DFT results

(110) Pt3V2 surface (No. 139), d_slab = 5.7 Å by MACE-MPA-0 (machine-learned potential) → surface energy 2.27 J/m2